Simulation summary

## Ti13Ni2 [P-1]
PBEsol results
frequency of the lowest Γ-point optical mode (negative values denote imaginary frequencies): 75.93 1/cm

## Pt$_{2}$TaSi$_{3}$ [Pmc2$_{1}$]
MACE-MPA-0 (machine-learned potential) results
frequency of the lowest Γ-point optical mode (negative values denote imaginary frequencies): 38.11 1/cm

## AuScBaSe$_{3}$ [P2$_{1}$/m]
PET-MAD-S 1.6 (machine-learned potential) results
frequency of the lowest Γ-point optical mode (negative values denote imaginary frequencies): 27.95 1/cm

## FeNb$_{8}$ [Fmmm]
MEAM (force field) results
frequency of the lowest Γ-point optical mode (negative values denote imaginary frequencies): 77.83 1/cm

## Zr6AuAg [I4/mmm]
EAM (force field) results
frequency of the lowest Γ-point optical mode (negative values denote imaginary frequencies): 71.85 1/cm

## AlGa$_{4}$La$_{5}$ [P4/mmm]
MACE-MPA-0 (machine-learned potential) results
frequency of the lowest Γ-point optical mode (negative values denote imaginary frequencies): 40.05 1/cm

## WTa$_{2}$B$_{2}$ [P4/mbm]
PET-OMat-S (machine-learned potential) results
frequency of the lowest Γ-point optical mode (negative values denote imaginary frequencies): 136.2 1/cm

## InLa$_{8}$Mg$_{2}$ [C2/m]
PBEsol results
frequency of the lowest Γ-point optical mode (negative values denote imaginary frequencies): 29.66 1/cm

## honeycomb layered Na$_{3}$SbCo$_{2}$O$_{6}$
PET-OMat-S (machine-learned potential) results
frequency of the lowest Γ-point optical mode (negative values denote imaginary frequencies): 133.0 1/cm

## Ta3NbMn2 [P4/mmm]
SevenNet-l3i5 (machine-learned potential) results
frequency of the lowest Γ-point optical mode (negative values denote imaginary frequencies): 40.80 1/cm

## AuAg3In8 [Pm-3m]
PBEsol results
frequency of the lowest Γ-point optical mode (negative values denote imaginary frequencies): 50.67 1/cm

## RbAgS3 [C2/c]
PET-OMat-S (machine-learned potential) results
frequency of the lowest Γ-point optical mode (negative values denote imaginary frequencies): 23.67 1/cm

## Hf4VN4 [I4/m]
PET-OMat-S (machine-learned potential) results
frequency of the lowest Γ-point optical mode (negative values denote imaginary frequencies): 120.8 1/cm

## Ni$_{3}$Co [Imm2]
r2SCAN results
frequency of the lowest Γ-point optical mode (negative values denote imaginary frequencies): 131.3 1/cm

## Hf2WGa2 [P4/mbm]
SevenNet-l3i5 (machine-learned potential) results
frequency of the lowest Γ-point optical mode (negative values denote imaginary frequencies): 60.61 1/cm

## V2In [I4/mmm]
PBEsol results
frequency of the lowest Γ-point optical mode (negative values denote imaginary frequencies): 163.7 1/cm